Simulation summary

With rVV10, we obtain for a neutral hydrogen interstitial defect in hexagonal WNbTa₂S₈ [P6̄m2] (36-site supercell) an electronic DOS in a window of about ±0.4 eV centered on the Fermi energy of 0.444 states/eV per atom. Calculations on a sheet of monoclinic Mo₃WSe₄Te₄ [Cm] (2 monolayers) with r2SCAN+D3(BJ)-ATM yield a calculated lowest direct band-gap energy E_dir of 0.770 eV. With r²SCAN, we obtain for cubic AlV₃ [Pm3̄n] an electronic DOS in a window of about ±0.4 eV centered on the Fermi energy of 1.209 states/eV per atom, an electron spin polarization in an energy window around EF of -14.07 % and a largest local spin magnetic moment μ_spin of 0.454 Bohr magnetons. Calculations on a neutral hydrogen interstitial defect in tetragonal MgCaSr₁₄ [P4/mmm] (32-site supercell) with GGA-PBEsol yield an electronic DOS in a window of about ±0.4 eV centered on the Fermi energy of 1.232 states/eV per atom. With r²SCAN, we obtain for BeSiP2 [Pmn21] a compression modulus of 96 GPa. Calculations on a neutral molybdenum vacancy (site 3 of 4) in trigonal Mo₄S₇Te [P3m1] (pure-element reservoirs, 36-atom supercell) with r2SCAN+D3(BJ) yield a defect formation enthalpy ΔHf of 6.47 eV. Calculations on a (1 0 0) slab of monoclinic IrSbAs [P2₁/c] (11.6 Å slab) with GGA-PBEsol yield an electron affinity (EA) of 4.74 eV. With r²SCAN, we obtain for rhombohedral Bi₂Ag₃Rb₂Cs [R3̄m] an effective mass of electrons of 0.30 m₀. As measured, undoped Bi2SrO6 (P-31m) has an optical gap of 1.93 eV (diffuse reflectance). Calculations on a vanadium atom occupying a bismuth lattice site in trigonal Bi₂SrO₆ [P3̄1m] (sublattice concentration 1/6) with HSE yield a calculated max. energy gap near EF of 2.767 eV and a calculated E_gap (HOMO-LUMO) of 2.767 eV. With HSE, we obtain for a (0 0 1) slab of orthorhombic Rh₂Ta [Pnma] (16.5 Å slab) a work function φ of 4.28 eV. Calculations on rhombohedral Sn₂Si₄CGe₅ [R3] with HSE yield an electronic DOS in a window of about ±0.4 eV centered on the Fermi energy of 0.041 states/eV per atom. Calculations on Zn substituting for Ga (site 3 of 8) in Ga8As7Sb [Pm] (1 in 16) with HSE yield a calculated max. energy gap near EF of 0.736 eV and a calculated E_gap (HOMO-LUMO) of 0.000 eV. Calculations on rhombohedral PtCu₃RuTa [R3m] with r²SCAN yield a compression modulus of 232 GPa. With PET-OMAD-S (machine-learned potential), we obtain for a titanium atom occupying a tantalum lattice site in tetragonal IrTa [I4₁/amd] (sublattice concentration 1/18) a substitution energy of -0.57 eV. With HSE, we obtain for a neutral In vacancy (site 2 of 2) in In3GaN4 [P-4m2] (32-atom cell) a calculated max. energy gap near EF of 0.283 eV, a calculated E_gap (HOMO-LUMO) of 0.000 eV, a total spin moment per cell of 3 Bohr magnetons and a largest local spin magnetic moment μ_spin of 0.511 Bohr magnetons. Calculations on the (101) surface of Au2In [I4/mcm] (6.8 Å film) with r²SCAN yield a calculated band gap of 0.00 eV.